Computed values

Within PBEsol, Cu4SnPbSe6 (Cm) is found to have a density of states within about 0.4 eV of the Fermi level of 0.390 states/eV per atom, a shear modulus (Hill average) of 18.97 GPa, a Young's modulus (Hill average) of 51.72 GPa, a Poisson's ratio (Hill average) of 0.363, a longitudinal speed of sound in a polycrystal of 3.751 km/s and a transverse speed of sound in a polycrystal of 1.740 km/s.
Within rMS-RPBEl, TiCrIr6 (#123) is found to have a density of states within about 0.4 eV of the Fermi level of 0.718 states/eV per atom, a spin polarisation near the Fermi level of 25.27 % and a largest spin moment on one atom of 1.734 μB.
MnP-type NiSi (#62) was studied in PBEsol, where its density of states within about 0.4 eV of the Fermi level equals 0.270 states/eV per atom.
Within r²SCAN+SOC, rhombohedral LaNiO3 is found to have a density of states within about 0.4 eV of the Fermi level of 0.121 states/eV per atom, a largest spin moment on one atom of 0.991 μB and a largest orbital moment on one atom, in size of 0.045 μB.
Sn2WMoSe8 (#156) was studied in r²SCAN+SOC, where its density of states within about 0.4 eV of the Fermi level equals 0.184 states/eV per atom.
Ti2Mo2Se5Te3 (P3m1) (on the lattice of W2Mo2Se5Te3) was studied in optB88-vdW, where its density of states within about 0.4 eV of the Fermi level equals 0.461 states/eV per atom.
AlB2-type YB2 (P6/mmm) was studied in HSE06, where its density of states within about 0.4 eV of the Fermi level equals 0.239 states/eV per atom.
Within TM, Pt4Te4SSe3 (Cm) is found to have a density of states within about 0.4 eV of the Fermi level of 0.346 states/eV per atom.
Within r2SCAN, MoSi5Sn6 (P3m1) (remark: doubtful: two programs disagree under PBEsol) is found to have a density of states within about 0.4 eV of the Fermi level of 0.139 states/eV per atom and a largest spin moment on one atom of 2.064 μB.
Nb2Mo3Si (Cmmm) was studied in HSE06, where its density of states within about 0.4 eV of the Fermi level equals 0.547 states/eV per atom, its shear modulus (Hill average) equals 88.65 GPa, its Young's modulus (Hill average) equals 236.2 GPa, its highest zone-centre vibration of the computed cell equals 322.2 cm⁻¹, its energy of mixing from Nb5Si and Mo5Si in the Cmmm structure equals -47.23 meV/atom and its Poisson's ratio (Hill average) equals 0.332.
Within PBEsol, Pt9Al2Ga (#164) is found to have a density of states within about 0.4 eV of the Fermi level of 0.579 states/eV per atom, a shear modulus (Hill average) of 103.0 GPa, a Young's modulus (Hill average) of 271.9 GPa, a highest zone-centre vibration of the computed cell of 245.1 cm⁻¹, an energy of mixing from Pt3Al and Pt3Ga in the Pm-3m structure of 0.408 meV/atom and a Poisson's ratio (Hill average) of 0.320.
Within optB88-vdW, ordered Sn0.4Si0.5Ge0.1 (#44) is found to have a density of states within about 0.4 eV of the Fermi level of 0.089 states/eV per atom and an energy of mixing from Sn2Si3 and Sn2Ge3 in the Imm2 structure of 7.062 meV/atom.